Computed values

SiF3 on Pt(111); rev-vdW-DF2; shortest bond from adsorbate Si to surface Pt: 2.28 Å; F-Si bond length within the adsorbate: 1.60 Å